First-principles data

Ba4SrCa2 (space group R-3m), Ta substituting for Ca, 12.5% Ta by HSE => density of states within about 0.4 eV of the Fermi level 1.138 states/eV per atom